Simulation summary

When AlHgSbTe [R3m, No. 160] is calculated with r2SCAN+rVV10, the phonon thermal conductivity κph in the direction where it is highest, from the Boltzmann equation with r2SCAN at 300 K is 1.98 W/m-K.